Within HSE06-D3(BJ)//r2SCAN+rVV10 with a CCSD(T) cluster correction, the etch step (*O)2SiF2 + CH3F(g) → (*O)SiF3 + *OCH3 (CH3F breaking the Si-O back bond) on amorphous SiO₂ surface with 4.1 fluorine atoms per square nanometer (at the Si that starts bonded to F at 1.56, F at 1.58, O at 1.60 and O at 1.61 Å, whose 1.61 Å bond breaks, 1.45 nm² cell) (remark: r2SCAN+rVV10 missed its lab check on barriers; one patch of a glass that a learned potential made; one site of one small amorphous model; the surface is metastable, as it has a lower form) is found to have an intrinsic activation barrier (referenced to the adsorbed reactants) of 2.66 eV, a transition-state energy relative to the separated reactants of 2.38 eV, a reverse activation barrier of 2.68 eV and an overall barrier height (largest energy of any state relative to any preceding state) of 2.66 eV.

The reaction GeH3CH3(g) → GeH2CH3* + H* (dissociative adsorption) at the two atoms of one dimer (bare Si and bare Si) on bare Si(001)-2×1 surface (2.36 nm² cell) was studied in HSE06-D3(BJ)//r2SCAN+rVV10 (remark: r2SCAN+rVV10 missed its lab check on barriers), where its transition-state energy relative to the adsorbed state equals 0.32 eV, its transition-state energy relative to the separated reactants equals -0.41 eV and its barrier for the reverse reaction equals 2.15 eV.